- orthorhombic Ba3O9SnTi2 (Cmmm, orthorhombic), (001) biaxial strain, ε = +2%: rigid-ion Morse (force field) volume 13.5 Å³/atom
- orthorhombic GeO6Si2 (C222, orthorhombic), uniaxial strain ∥ [001]: +3%: rigid-ion Morse (force field) volume 15.0 Å³/atom